orthorhombic Ta-W-Rh-Ni compound TaWRh4Ni2 in Amm2, No. 38, periodic 1/1 multilayer | r2SCAN-L (remark: doubtful: it includes the strain energy of another functional's geometry) | formation energy -0.33 eV per atom
Pd4NiCu3 in P4/mmm | DFT (PBEsol) | volume 12.9 Å³ per atom
rhombohedral Ru-Co-Ni-Al compound Ru2CoNi2Al3 in R3m, No. 160 | DFT (PBEsol) | density of states within about 0.4 eV of the Fermi level 0.764 states/eV per atom | spin polarisation near the Fermi level -36.88 % | largest spin moment on one atom 1.675 μB
NbPd4 in I4/m | HSE06 hybrid DFT | density of states within about 0.4 eV of the Fermi level 0.524 states/eV per atom
tetragonal V-Cr-Al compound V2CrAl in P4_2/mmc, No. 131 | v2-sregTM | density of states within about 0.4 eV of the Fermi level 1.225 states/eV per atom
Li2YAg in F-43m | PET-OMAD-S (machine-learned potential) | volume 20.2 Å³ per atom
InBi in P2/m, 3 + 3 superlattice | SCAN+rVV10 (remark: doubtful) | density of states within about 0.4 eV of the Fermi level 0.429 states/eV per atom
NbAu4Ag in P4/mmm | TPSS (remark: doubtful: it includes the strain energy of another functional's geometry) | formation energy -0.09 eV per atom
PdCd2Cu2Au2 in Pmm2, 1 + 1 superlattice | PET-MAD-S 1.6 (machine-learned potential) | elastic Debye temperature 198.3 K
monoclinic Ta-Nb-Ru compound Ta5Nb5Ru2 in P2/m, No. 10, periodic 1/1 multilayer | PET-OMAD-S (machine-learned potential) | volume 16.8 Å³ per atom
3R-cuprous aluminate | TASK | median energy of the optical transitions 5.620 eV
BaSr2SnO in P4/mmm | MACE-MPA-0+D3(BJ) (machine-learned potential) | volume 28.7 Å³ per atom
tetragonal Zr-Ti-Ir-Cu compound ZrTiIr4Cu2 in P4/mmm, No. 123, periodic 2/2 multilayer | r2SCAN meta-GGA | formation energy -0.59 eV per atom
MgTaPtAu in P4/mmm, 2 + 2 superlattice | MACE-MPA-0 (machine-learned potential) | shear modulus (Hill average) 56.35 GPa | Young's modulus (Hill average) 148.7 GPa | elastic constant C11 207.7 GPa | elastic constant C12 99.10 GPa | elastic constant C13 116.3 GPa | elastic constant C33 163.5 GPa
Ag3Au3Sn2 in Pmn21, 2 + 2 superlattice | DFT (PBEsol) | reflectance at 589 nm 74.93 % | refractive index at 589 nm 1.907 | extinction coefficient at 589 nm 4.688 | refractive index at 193 nm 1.190 | extinction coefficient at 193 nm 1.728
rhombohedral CuSiAsTe in R3m, No. 160 | PET-OMat-S (machine-learned potential) | shear modulus (Hill average) 18.54 GPa | Young's modulus (Hill average) 50.37 GPa | elastic constant C11 79.80 GPa | elastic constant C12 55.70 GPa | elastic constant C13 37.48 GPa | elastic constant C33 114.0 GPa